| Formula | Space group | Case | Functional | Remark | Result |
|---|---|---|---|---|---|
| W2N | I41/amd | isolated [001] nanowire with a diameter of 0.59 nm, made, W12N6 per period, 18 atoms in total | r²SCAN | this method missed its lab check on elements' work functions; magnetic here, unlike the bulk, perhaps spuriously; counted from a Fermi level inside its gap | work function 3.69 eV |
| zinc-blende InP | F-43m | Mg on In's site next to O on P's site, charge 0, atom: P with 3 In at 2.53 to 2.56 Å and 1 Mg at 2.57 Å, 2.6 Å from the defect | PBEsol ΔSCF on r²SCAN geometries | such values missed their lab check, which had only other elements; one k-point can split like atoms by about 0.3 eV | core-level P 2p binding-energy shift (relative to the perfect crystal) -0.34 eV |